DFT results

Compound	Space group	Case	Theory	Remark	Result
Ag₂In₂TeSe₃	C2, no. 5	(210) surface plane	r²SCAN+rVV10	-	specific surface energy 0.47 J/m2
Zr₃Cu₄Ge₂ (zirconium copper germanide)	P6̄2m, no. 189	(112̄1) surface plane	DFT-r2SCAN	on the Cu side of (11−21), with the saddle 0.61 eV below the gas	NH₃ dissociation barrier starting from the gas-phase molecule at the r2SCAN level 0.00 eV
Fe2Ni9Cu	P4/mmm	-	DFT-r2SCAN	-	formation enthalpy -0.07 eV atom⁻¹
CuIn7Nb8F48	R-3	-	DFT-HSE06	-	calculated bandgap 2.19 eV